{"formula": "Br|Ge1Si1|H at +0.5% strain with 15×10¹² electrons per cm²", "xc": "Quantum ESPRESSO (PBE, charged gate)", "Stark shift of the gap [meV]": 46}